Computed values

## Ba4In2S5Te2 (space group P4/mbm), neutral V_Te center, Te-rich regime
r²SCAN+rVV10 results
formation energy E_f: 2.30 eV

## B-Ta2O5 (space group C2/c), Pt on Ta's site
HSE results
remark: further charges may be stable
luminescence band width at 300 K for capture of an electron by the defect with charge 0: 0.72 eV

## B6O13Zn4 (space group I-43m), (110) surface, top layer half a plane of Zn, then 3 O, from the bulk band edges
r²SCAN results
E_vac − E_CBM: 3.68 eV

## Ba4O10Zr3 (space group I4/mmm), V_Zr center, at (0, 0, 0.14) on a 4e lattice site
r²SCAN with HSE06 band edges results
remark: further charges may be stable
zero-phonon line (ZPL) for electron capture at q = -3: 2.80 eV
d_FC (electron capture, initial charge state -3): 0.83 eV
average vibrational quantum for electron capture by a centre of charge -3: 38 meV
lower bound on the electron–phonon coupling strength (Huang–Rhys S) for electron capture at defect charge -3: 21.7
classical barrier for nonradiative electron capture in the -3 charge state: 1.16 eV
peak emission energy E_em for electron capture at charge -3 (if radiative): 1.97 eV

## Bi3In5S12 (space group C2/m), S_i center, at the allowed chemical potentials that minimize its formation energy
r²SCAN with HSE06 band edges results
remark: further charges may be stable
E_form (E_F at midgap): 0.69 eV

## As2Cr3O2Sr2 (space group I4/mmm), (114) surface, top layer SrAs, then Cr2O2
r²SCAN results
WF: 3.39 eV

## zinc selenide (ZnSe), Zn_i center
r²SCAN with HSE06 band edges results
remark: further charges may be stable
trap level E_t − E_v (2+/0): 1.92 eV
trap depth E_c − E_t (2+/0): 0.50 eV

## AsBi2Ca6P (space group P21/c), V_As center
r²SCAN+rVV10 with HSE06 band edges results
luminescence band width at 300 K for capture of an electron by the defect with charge +2: 0.30 eV

## scandium iodide (ScI3) (space group R-3), Li_i center
r²SCAN+rVV10 with HSE06 band edges results
remark: further charges may be stable
unpaired electron count at charge +1: 0.00
unpaired electron count at charge 0: 1

## O2Sb2Se3Sr2 (space group C2/m), N_Se center, 4i site, fractional coordinates 0.37, 0, 0.3, growth regime where this defect forms most readily
r²SCAN with HSE06 band edges results
remark: By its imaginary polar vibration the perfect crystal would distort at 0 K, and these numbers are for the undistorted form
defect formation energy at the valence band maximum (q = 0): 2.86 eV
defect formation energy at the valence band maximum (q = -1): 2.86 eV

## CuNiSr2 (space group P63/mmc)
r²SCAN+rVV10 results
enthalpy of formation: -0.01 eV per atom

## Li4Nb3O12Ta (space group R3), V_O center, Wyckoff position 9b at (0.01, 0.38, 0.47)
DD-RSH-CAM results
remark: further charges may be stable
zero-phonon energy for hole capture at a centre of charge +1: 4.77 eV
Franck–Condon shift for hole capture at charge +1: 1.24 eV
mean phonon energy E_ph for capture of a hole by the +1 charge state: 77 meV
lower bound to the Huang-Rhys S factor for hole capture at a centre in charge state +1: 16.2
classical barrier for nonradiative hole capture in charge state +1: 2.52 eV
emission peak energy for radiative hole capture in charge state +1: 3.53 eV

## S4SnSr2 (space group Ama2), H_i center
r²SCAN+rVV10 with HSE06 band edges results
zero-phonon energy for hole capture at a centre of charge -1: 2.18 eV
Franck–Condon shift for hole capture at charge -1: 1.31 eV
emission peak energy for radiative hole capture in charge state -1: 0.87 eV
emission linewidth at 300 K for hole capture by the -1 charge state: 0.66 eV

## MgSeTeZn (space group R3m), N_Se center, at the allowed chemical potentials that minimize its formation energy
r²SCAN+rVV10 with HSE06 band edges results
E_form (E_F at midgap): 0.80 eV

## CeClTe (space group Pnma), (101) surface, top layer CeTe, then Te, from the bulk band edges
r²SCAN+rVV10 results
ionisation energy: 4.93 eV

## IrPtSn2Sr (space group P4/nmm), (100) surface, top layer IrPtSn2Sr, then IrPtSn2Sr
r²SCAN results
isotropic surface stress f (tensile positive): 1.4 N/m